* Hf2ZrCN2 (space group P3m1), neutral Zr vacancy, 24-atom cell: DFT-PBEsol mean outward shift of the defect site's first shell of neighbours 0.083 Å, largest shift of a host atom 0.107 Å
* ferroelectric lithium metatantalate (space group R3c, rhombohedral), neutral vacancy on the Ta sublattice (V_{Ta}), supercell size: 40 atoms: DFT (r2SCAN) mean outward shift of the defect site's first shell of neighbours 0.240 Å, largest shift of a host atom 0.713 Å
* titanium trialuminide (space group Cmmm, orthorhombic), neutral Al-on-Ti antisite (Al_{Ti}), supercell size: 36 atoms: DFT (r2SCAN) mean outward shift of the defect site's first shell of neighbours 0.008 Å, largest shift of a host atom 0.088 Å
* Sn3SSe5 (space group P3m1, trigonal), neutral vacancy on the Se sublattice (V_{Se}) (site 5 of 5), supercell size: 36 atoms: PBE+D3(BJ) mean outward shift of the defect site's first shell of neighbours 0.017 Å, largest shift of a host atom 0.637 Å
* gallium(III) antimonide (space group P3m1, trigonal), neutral vacancy on the Ga sublattice (V_{Ga}), supercell size: 36 atoms: DFT (r2SCAN) mean outward shift of the defect site's first shell of neighbours -0.216 Å, largest shift of a host atom 0.325 Å
* chromium gallium carbide MAX phase, neutral vacancy on the C sublattice (V_{C}), supercell size: 32 atoms: DFT-PBEsol mean outward shift of the defect site's first shell of neighbours -0.124 Å, largest shift of a host atom 0.125 Å
* TiMoS2Se2 (space group P3m1), neutral S vacancy (site 2 of 4), 36-atom cell: PBE+D3(BJ) mean outward shift of the defect site's first shell of neighbours 0.071 Å, largest shift of a host atom 0.140 Å
* β-molybdenum diboride, neutral vacancy on the Mo sublattice (V_{Mo}), supercell size: 24 atoms: DFT (r2SCAN) mean outward shift of the defect site's first shell of neighbours -0.035 Å, largest shift of a host atom 0.077 Å
* WP (space group P-6m2), neutral P vacancy, 36-atom cell: DFT-PBE mean outward shift of the defect site's first shell of neighbours -0.010 Å, largest shift of a host atom 0.059 Å
* Zn2Cd2S3Se (space group P3m1, trigonal), neutral vacancy on the Cd sublattice (V_{Cd}) (next to 1 S and 3 Se), supercell size: 32 atoms: DFT-PBEsol mean outward shift of the defect site's first shell of neighbours -0.289 Å, largest shift of a host atom 0.348 Å
* TiHf2Se6 (space group C2/m, monoclinic), neutral Ti-on-Hf antisite (Ti_{Hf}), supercell size: 27 atoms: r²SCAN+D3(BJ) mean outward shift of the defect site's first shell of neighbours -0.072 Å, largest shift of a host atom 0.074 Å
* MoSTe (space group Cm, monoclinic), neutral vacancy on the S sublattice (V_{S}) (site 2 of 3), supercell size: 27 atoms: rVV10 mean outward shift of the defect site's first shell of neighbours -0.002 Å, largest shift of a host atom 0.074 Å
* Mn2FeCuO6 (space group R3, rhombohedral), neutral Fe-on-Cu antisite (Fe_{Cu}), supercell size: 40 atoms: DFT-PBEsol mean outward shift of the defect site's first shell of neighbours -0.066 Å, largest shift of a host atom 0.069 Å
* AlIrRuTi (space group P4mm, tetragonal), neutral Ru-on-Ir antisite (Ru_{Ir}), supercell size: 32 atoms: DFT-PBEsol mean outward shift of the defect site's first shell of neighbours -0.008 Å, largest shift of a host atom 0.019 Å
* AlAgSb4O12 (space group P2/m, monoclinic), neutral vacancy on the Sb sublattice (V_{Sb}) (site 1 of 2), supercell size: 36 atoms: DFT-PBE mean outward shift of the defect site's first shell of neighbours 0.102 Å, largest shift of a host atom 0.374 Å
* AlGa2Sb3 (space group Cm, monoclinic), neutral vacancy on the Sb sublattice (V_{Sb}) (next to 1 Al and 3 Ga), supercell size: 30 atoms: DFT (r2SCAN) mean outward shift of the defect site's first shell of neighbours -0.289 Å, largest shift of a host atom 0.790 Å